DFT results

an orthorhombic (Pca2_1) Hf0.5Zr0.5O2(001) ferroelectric capacitor with W(110) electrodes at zero bias (8 cation planes thick, ordered alloy, bcc W strained to the oxide's in-plane lattice, abrupt single-domain model, P relative to fluorite (cubic), top W electrode with its interface plane replaced by Ti, P toward the top interface) was studied in r2SCAN+rVV10 (remark: not checked against measurements), where its strain normal to the interface at the film's mid-thickness, taking bulk with the same in-plane lattice as zero equals 0.3 % and its bulk value of the average out-of-plane cation–anion polar shift equals 0.29 Å.